Simulation summary

the study of adsorption in BEEF-vdW (on RPBE's structures) gives a (210)-oriented orthorhombic TmRhZn surface [Pnma] a spread of the adsorption energy of C over BEEF-vdW's ensemble of 0.25 eV, a spread of the adsorption energy of CH3 over BEEF-vdW's ensemble of 0.12 eV and a spread of the adsorption energy of C less that of CH3 over BEEF-vdW's ensemble of 0.24 eV.